Simulation summary

| Compound | Symmetry | System | Theory | Remark | Result |
|---|---|---|---|---|---|
| ordered In0.4Ga0.6P | Cm | (010) face, 8.0 Å thick film | r²SCAN | doubtful: it includes the strain energy of another functional's geometry | surface energy 0.77 J/m2 |
| ordered Zn0.5Hg0.5Se0.5Te0.5 | R3m | (11-20) face, 6.4 Å thick film | HSE06 | - | electron affinity 3.82 eV |
| Ta2NbRu3 | P4/mmm | (110) face, 6.4 Å thick film | GGA-PBEsol | - | calculated band gap 0.00 eV |
| Al8Se5S3 | Pm | Cd substituting for Al (site 7 of 8), 1 in 16 | MACE-MPA-0 (machine-learned potential) | doubtful: it includes the strain energy of another functional's geometry | substitution energy 1.36 eV |